Crystal & Space group & Case & Functional & Remark & Formation energy E$_f$ [eV] \\
\hline
SrMg11Ni & P-1 & neutral N interstitial, 26-atom cell, from the pure elements & r2SCAN & - & -1.25 \\
MgGa2Se2Te2 & P1 & neutral Te vacancy (site 2 of 2), 35-atom cell, from the pure elements & r2SCAN & - & 2.38 \\
Ca$_5$TaN$_4$F$_2$ & Amm2, orthorhombic & neutral nitrogen interstitial, 36-atom cell, from the pure elements & r2SCAN+SOC & doubtful: it includes the strain energy of another functional's geometry & -3.05 \\
InGa$_3$Al$_2$As$_6$ & P1, triclinic & neutral lithium interstitial, 36-atom cell, from the pure elements & PBEsol & - & 0.17 \\
HfIrIn & P-62m, hexagonal & neutral vacant hafnium site, 27-atom cell, from the pure elements & HSE06 & doubtful: it includes the strain energy of another functional's geometry & 3.95 \\
Ca2Pt3Zn & R-3m & neutral Zn vacancy, 24-atom cell, from the pure elements & SOGGA11 & doubtful: it includes the strain energy of another functional's geometry & 1.87 \\
UPS & P4/nmm & neutral O interstitial, 24-atom cell, from the pure elements & LDA & doubtful: it includes the strain energy of another functional's geometry & -2.01 \\
WFe$_4$Zn & F-43m, cubic & neutral vacant zinc site, 24-atom cell, from the pure elements & OFR2 & doubtful: it includes the strain energy of another functional's geometry & 2.61 \\
ScV$_4$Al$_8$ & I4/mmm, tetragonal & neutral vacant vanadium site, 26-atom cell, from the pure elements & r2SCAN+rVV10 & - & 2.12 \\
Sn2Ge3S2Se3 & Cm & neutral Ge vacancy (next to 2 S and 4 Se), 30-atom cell, from the pure elements & LDA & doubtful: it includes the strain energy of another functional's geometry & 0.54 \\
RuNiCuAl3 & P3m1 & neutral Ru vacancy, 36-atom cell, from the pure elements & PET-OMat-S (machine-learned potential) & - & 1.12 \\
B2 WMo & Pm-3m & neutral Mo-on-W antisite, 32-atom cell, Mo-rich & PBEsol & - & 0.01 \\